Simulation summary

ωB97M-V//PBE0-D3(BJ) run on gas-phase reaction ZnMe(acac) → ZnMe + acac, acac: acetylacetonato (remark: not checked against measurements) finished: bond dissociation enthalpy at 298 K = 407.5 kJ mol⁻¹, Gibbs free energy of reaction at 298 K and 1 bar = 355 kJ mol⁻¹, Gibbs free energy of reaction at 500 K and 1 bar = 317 kJ mol⁻¹, Gibbs free energy of reaction at 700 K and 1 bar = 280 kJ mol⁻¹
PBE0-D3(BJ) run on gas-phase reaction SbCl2Br → SbCl2 + Br finished: bond dissociation enthalpy at 298 K = 274.5 kJ mol⁻¹, ΔS of reaction at T = 298 K and p = 1 bar = 127 J/(mol K)
ωB97M(2)//PBE0-D3(BJ) run on gas-phase reaction ZnMe(OiPr) → Zn(OiPr) + Me (remark: the same calculation in ωB97M-V missed its lab check) finished: bond dissociation enthalpy at 298 K = 320.7 kJ mol⁻¹
r2SCAN-D4//PBE0-D3(BJ) run on gas-phase reaction AlMe2(CF3) → AlMe(CF3) + Me (remark: not checked against measurements) finished: bond dissociation enthalpy at 298 K = 323.3 kJ mol⁻¹
ωB97M-V//PBE0-D3(BJ) run on the gas-phase reaction Fe(dmae)3 → Fe(dmae)2 + dmae, dmae: 2-dimethylaminoethoxo (remark: not checked against measurements; a ground state's spin is unsure) finished: bond dissociation enthalpy at 298 K = 255.1 kJ mol⁻¹, Gibbs free energy of reaction at 298 K and 1 bar = 191 kJ mol⁻¹, Gibbs free energy of reaction at 500 K and 1 bar = 146 kJ mol⁻¹, Gibbs free energy of reaction at 700 K and 1 bar = 101 kJ mol⁻¹
CCSD(T)//PBE0-D3(BJ) run on gas-phase reaction In(NH2) → In + NH2 (remark: not checked against measurements; spin-orbit coupling is treated only roughly) finished: bond dissociation enthalpy at 298 K = 296.3 kJ mol⁻¹
CCSD(T)//PBE0-D3(BJ) run on gas-phase reaction WF5(NHtBu) → WF5 + NHtBu (remark: not checked against measurements) finished: bond dissociation enthalpy at 298 K = 329.8 kJ mol⁻¹
ωB97M(2)//PBE0-D3(BJ) run on gas-phase reaction AsCl2I → AsCl2 + I finished: bond dissociation enthalpy at 298 K = 187.5 kJ mol⁻¹
ωB97M-V//PBE0-D3(BJ) run on gas-phase reaction SbCl2(NCO) → SbCl2 + NCO (remark: not checked against measurements) finished: bond dissociation enthalpy at 298 K = 322.0 kJ mol⁻¹, Gibbs free energy of reaction at 298 K and 1 bar = 275 kJ mol⁻¹, Gibbs free energy of reaction at 500 K and 1 bar = 241 kJ mol⁻¹, Gibbs free energy of reaction at 700 K and 1 bar = 208 kJ mol⁻¹
PBE0-D3(BJ) run on gas-phase reaction MoCl(OiPr)4 → Mo(OiPr)4 + Cl (remark: a ground state's spin is unsure) finished: bond dissociation enthalpy at 298 K = 332.7 kJ mol⁻¹, ΔS of reaction at T = 298 K and p = 1 bar = 149 J/(mol K)
CCSD(T)//PBE0-D3(BJ) run on the gas-phase reaction TaCl4(NEt2) → TaCl4 + NEt2 (remark: not checked against measurements) finished: bond dissociation enthalpy at 298 K = 322.9 kJ mol⁻¹
ωB97M-V//PBE0-D3(BJ) run on gas-phase reaction BBr3(SMe2) → BBr3 + Me2S (remark: this method missed its lab check) finished: bond dissociation enthalpy at 298 K = 80.4 kJ mol⁻¹, Gibbs free energy of reaction at 298 K and 1 bar = 31 kJ mol⁻¹, Gibbs free energy of reaction at 500 K and 1 bar = -4 kJ mol⁻¹, Gibbs free energy of reaction at 700 K and 1 bar = -37 kJ mol⁻¹
PBE0-D3(BJ) run on gas-phase reaction InCl2(OPh) → InCl2 + OPh (remark: not checked against measurements) finished: bond dissociation enthalpy at 298 K = 203.6 kJ mol⁻¹, ΔS of reaction at T = 298 K and p = 1 bar = 170 J/(mol K)
PBE0-D3(BJ) run on gas-phase reaction Ti(NEtMe)(OMe)3 → Ti(NEtMe)(OMe)2 + OMe (remark: not checked against measurements) finished: bond dissociation enthalpy at 298 K = 378.0 kJ mol⁻¹, ΔS of reaction at T = 298 K and p = 1 bar = 160 J/(mol K)
ωB97M-V//PBE0-D3(BJ) run on gas-phase reaction MnF2 → MnF + F finished: bond dissociation enthalpy at 298 K = 541.0 kJ mol⁻¹, Gibbs free energy of reaction at 298 K and 1 bar = 502 kJ mol⁻¹, Gibbs free energy of reaction at 500 K and 1 bar = 475 kJ mol⁻¹, Gibbs free energy of reaction at 700 K and 1 bar = 449 kJ mol⁻¹
PBE0-D3(BJ) run on gas-phase reaction B(OSiMe3)3 → B(OSiMe3)2 + OSiMe3 (remark: not checked against measurements) finished: bond dissociation enthalpy at 298 K = 606.5 kJ mol⁻¹, ΔS of reaction at T = 298 K and p = 1 bar = 223 J/(mol K)
ωB97M-V//PBE0-D3(BJ) run on gas-phase reaction GeMe3(CH2Ph) → GeMe3 + CH2Ph finished: bond dissociation enthalpy at 298 K = 288.6 kJ mol⁻¹, Gibbs free energy of reaction at 298 K and 1 bar = 234 kJ mol⁻¹, Gibbs free energy of reaction at 500 K and 1 bar = 194 kJ mol⁻¹, Gibbs free energy of reaction at 700 K and 1 bar = 155 kJ mol⁻¹
r2SCAN-D4//PBE0-D3(BJ) run on the gas-phase reaction SnH2(NCMe) → SnH2 + MeCN, NCMe: acetonitrile (remark: not checked against measurements) finished: bond dissociation enthalpy at 298 K = 67.4 kJ mol⁻¹
ωB97M(2)//PBE0-D3(BJ) run on gas-phase reaction InF3(OH2) → InF3 + H2O (remark: this method missed its lab check) finished: bond dissociation enthalpy at 298 K = 95.5 kJ mol⁻¹
ωB97M-V//PBE0-D3(BJ) run on the gas-phase reaction SbCl2(OiPr) → SbCl2 + OiPr (remark: not checked against measurements) finished: bond dissociation enthalpy at 298 K = 309.4 kJ mol⁻¹, Gibbs free energy of reaction at 298 K and 1 bar = 254 kJ mol⁻¹, Gibbs free energy of reaction at 500 K and 1 bar = 214 kJ mol⁻¹, Gibbs free energy of reaction at 700 K and 1 bar = 174 kJ mol⁻¹
PBE0-D3(BJ) run on gas-phase reaction Cr(CO)5(PH3) → Cr(CO)4(PH3) + CO (remark: this method missed its lab check) finished: bond dissociation enthalpy at 298 K = 187.1 kJ mol⁻¹, ΔS of reaction at T = 298 K and p = 1 bar = 171 J/(mol K)
r2SCAN-D4//PBE0-D3(BJ) run on the gas-phase reaction Si(NMe2)(OiPr)3 → Si(OiPr)3 + NMe2 (remark: not checked against measurements) finished: bond dissociation enthalpy at 298 K = 394.2 kJ mol⁻¹
r2SCAN-D4//PBE0-D3(BJ) run on gas-phase reaction VCl3(NMe2) → VCl3 + NMe2 (remark: not checked against measurements) finished: bond dissociation enthalpy at 298 K = 283.9 kJ mol⁻¹
PBE0-D3(BJ) run on the gas-phase reaction Ti(OMe)4(NCMe) → Ti(OMe)4 + MeCN, NCMe: acetonitrile (remark: not checked against measurements; a ligand is only loosely held) finished: bond dissociation enthalpy at 298 K = 23.0 kJ mol⁻¹, ΔS of reaction at T = 298 K and p = 1 bar = 131 J/(mol K)
ωB97M(2)//PBE0-D3(BJ) run on gas-phase reaction TiEt(NMe2)3 → TiEt(NMe2)2 + NMe2 (remark: not checked against measurements) finished: bond dissociation enthalpy at 298 K = 355.7 kJ mol⁻¹
r2SCAN-D4//PBE0-D3(BJ) run on gas-phase reaction InCl2(NHtBu) → InCl2 + NHtBu (remark: not checked against measurements) finished: bond dissociation enthalpy at 298 K = 240.8 kJ mol⁻¹
ωB97M-V//PBE0-D3(BJ) run on the gas-phase reaction Sn(iPr)(NMe2)3 → Sn(iPr)(NMe2)2 + NMe2 (remark: not checked against measurements) finished: bond dissociation enthalpy at 298 K = 248.2 kJ mol⁻¹, Gibbs free energy of reaction at 298 K and 1 bar = 188 kJ mol⁻¹, Gibbs free energy of reaction at 500 K and 1 bar = 146 kJ mol⁻¹, Gibbs free energy of reaction at 700 K and 1 bar = 104 kJ mol⁻¹
r2SCAN-D4//PBE0-D3(BJ) run on the gas-phase reaction GaMeCl2 → GaMeCl + Cl (remark: not checked against measurements) finished: bond dissociation enthalpy at 298 K = 421.8 kJ mol⁻¹
r2SCAN-D4//PBE0-D3(BJ) run on gas-phase reaction AlMe2(OH) → AlMe2 + OH (remark: not checked against measurements) finished: bond dissociation enthalpy at 298 K = 527.7 kJ mol⁻¹
ωB97M-V//PBE0-D3(BJ) run on gas-phase reaction Li(NEtMe) → Li + NEtMe (remark: not checked against measurements) finished: bond dissociation enthalpy at 298 K = 247.9 kJ mol⁻¹, Gibbs free energy of reaction at 298 K and 1 bar = 211 kJ mol⁻¹, Gibbs free energy of reaction at 500 K and 1 bar = 185 kJ mol⁻¹, Gibbs free energy of reaction at 700 K and 1 bar = 161 kJ mol⁻¹
ωB97M(2)//PBE0-D3(BJ) run on gas-phase reaction Fe(CO)4(SMe2) → Fe(CO)4 + Me2S (remark: this method missed its lab check; far from the other functionals; a ground state's spin is unsure) finished: bond dissociation enthalpy at 298 K = 220.3 kJ mol⁻¹
PBE0-D3(BJ) run on the gas-phase reaction Cd(NEtMe)2 → Cd(NEtMe) + NEtMe (remark: not checked against measurements) finished: bond dissociation enthalpy at 298 K = 202.8 kJ mol⁻¹, ΔS of reaction at T = 298 K and p = 1 bar = 201 J/(mol K)